Computed values

* bare (101̄0) face of GaN, N atom (in H7NSi3; bonded to 3 Si) of reacted trisilylamine (split into H7NSi3 (on N) and 2 × H (on Ga)), coverage 1.01 per nm²: r²SCAN+rVV10 (remark: other products may be lower) shortest bond length N-Si 1.72 Å, longest bond length N-Si 1.76 Å, height above the adsorbate-free surface's top heavy atom 2.4 Å